Simulation summary

Within vdW-DF-C09, Au₄SnGeSb₂ (Imma) (Imma chemical order, 62% hetero-pairs) is found to have a DOS near E_F (about ±0.4 eV) of 0.429 states/eV per atom.